## VWCN (No. 119)
AM05 results
electronic DOS in a window of about ±0.2 eV centered on the Fermi energy: 0.664 states/eV per atom
spin polarisation near the Fermi level: 4.01 %
maximum spin magnetic moment on a single atom: 0.311 Bohr magnetons

## GeSb2Se2Te2, nanosheet, ε_yy = +2%, other strain components zero, y in-plane and ⊥ shortest lattice vector
r²SCAN results
remark: doubtful
electron affinity χ: 4.11 eV

## B7N6As (No. 119)
GGA-PBEsol results
calculated bandgap energy: 0.00 eV

## MgGeN2 (P3m1)
LDA results
mean atomic volume: 11.7 A^3/atom

## InY2AlN4 (P3m1)
PET-OMat-S (machine-learned potential) results
remark: without LO-TO splitting
maximum zone-center phonon frequency (no LO-TO splitting): 726 1/cm

## LiGaCl4 (C2/m), +3% uniaxial strain along [010]
PBE+D3(BJ) results
cell length a: 11.81 Å
b lattice parameter: 3.662 Å
unit cell dimension c: 6.075 Å
mass per unit volume: 2.826 g/cm^3
average nearest-neighbor distance: 2.377 Å
shortest center-to-vertex distance in the Ga coordination polyhedron: 2.280 Å

## ordered PbZr0.5Ti0.5O3 (No. 107), (001)-plane biaxial strain: -0.8%
r²SCAN results
calculated bandgap energy: 2.63 eV

## EuGeN2 (No. 156), (0001)-plane biaxial strain: +1%
GGA-PBEsol results
(0001) out-of-plane strain: -1.048 %

## α-tin monoxide (No. 129), (001)-plane biaxial strain: +2%
rVV10 results
strain energy: 6.840 meV atom⁻¹
mean in-plane stress σ_∥ (positive = tensile): 2.847 GPa

## ordered Hf0.25Zr0.25Ti0.5O2 (No. 6), sheared by +3% between the [100] and [010] axes
GGA-PBE results
average nearest-neighbor distance: 1.897 Å
shortest center-to-vertex distance in the O coordination polyhedron: 1.799 Å
longest O bond length in the first coordination shell: 2.189 Å

## cadmium chromium sulfide thiospinel, moments aligned ferromagnetically
LDA results
formation enthalpy: -0.69 eV per atom

## W3Se5S, nanosheet, isotropic in-plane strain of +1%
HSE06@PBE results
remark: doubtful
valence band maximum below the vacuum level: 5.26 eV